formula & symmetry & functional & E$_{mix}$ (ref. GeS$_2$ and GeO$_2$, both P63mc) [meV/atom] \\
\hline
Ge2SO3 & Cm & BEEF-vdW & 102.2 \\